formula	space group	case	functional	electron affinity [eV]
Pb2Ti3O8(31-1) surface	C2/m	top layer O, then O and Ti, from the bulk band edges	r2SCAN+rVV10	3.8
ordered Hg0.25Cd0.75Te(100) surface	P-43m	top layer Cd (out of HgCd), then 2 Te, from the bulk band edges	HSE06	4.3
rhombohedral CoZrF6	R-3	(10-14) surface, ending in half a plane of F over half a plane of F and CoZrF2, from the bulk band edges	HSE06	3.8
SrZrGe2O7(100) surface	C2	top layer GeO, then O, from the bulk band edges	r²SCAN	3.4
AgSc(SO4)2	C2/m	(110) surface, ending in O over S and O, from the bulk band edges	r²SCAN	5.2
CaAg2F4(241) surface	Cmmm	top layer 2 F, then CaAg2, from the bulk band edges	HSE06	4.3
ordered Mg0.8Cd0.2S(10-10) surface	P3m1	top layer Mg3Cd2S5, then Mg5S5, from the bulk band edges	r²SCAN	3.6
YWN3(10-1) surface	P2_1/m	top layer N, then Y, from the bulk band edges	r²SCAN	3.1
GaAlN2	Pmc21	(110) surface, ending in GaAlN2 over GaAlN2, from the bulk band edges	HSE06	2.2
C9H7NaO7	P-1	(010) surface, ending in H over O, from the bulk band edges	r2SCAN+rVV10	2.6
CaBiO(PO4)	P-1	(001) surface plane, top layer O, then Bi, from the bulk band edges	r²SCAN	1.8
RhSbS(110) surface	P2_13	top layer S, then Rh, from the bulk band edges	r²SCAN	4.2
Ca2MgSb2	Cmc21	(010) surface, ending in Ca over Sb, from the bulk band edges	r2SCAN+rVV10	2.7
MnCN2 (manganese carbodiimide)	R-3m	(11-20) surface plane, top layer MnCN2, then MnCN2, from the bulk band edges	r²SCAN	2.6
UV3O10	P-1	(100) surface, ending in 2 O over O, from the bulk band edges	r2SCAN+U	5.3
Ca3IrO6(10-1) surface	P2_1/c	top layer O, then O, from the bulk band edges	HSE06	4.9
LaF3	P-3c1	(10-11) surface, ending in F over half a plane of F, half a plane of F and La, from the bulk band edges	r²SCAN	1.8
CdSbS2Br	C2/m	(100) surface, ending in Sb over S, from the bulk band edges	HSE06	3.6
Na2Ba2B10O17(OH)2(201) surface	C2	top layer half a plane of Na2O2, then B, from the bulk band edges	r²SCAN	0.8
ZrCoBi	F-43m	(100) surface, ending in half a plane of Co over ZrBi, from the bulk band edges	r²SCAN	3.0
Sr2Cu2ZnO2S2(103) surface	I4/mmm	top layer ZnO, then Sr, from the bulk band edges	r²SCAN	2.4
Ge3(PO4)F3(1-11) surface	P1	top layer O (out of OF), then GeOF, from the bulk band edges	r²SCAN	2.8
SrBi2O6(10-11) surface	P-31m	top layer O, then O and Bi, from the bulk band edges	r²SCAN	5.9
CaFeF5(001) surface	P2_1/c	top layer half a plane of F, then F, Fe, F, F, F, 2 Ca, F, F, F, Fe, F, 2 F and F, from the bulk band edges	r2SCAN+U	4.8